DFT results

Li2TaNbO6 (R3) was studied in LDA (remark: doubtful: it includes the strain energy of another functional's geometry), where its energy of mixing from LiTaO3 and LiNbO3 in the R3c structure equals 2.045 meV/atom.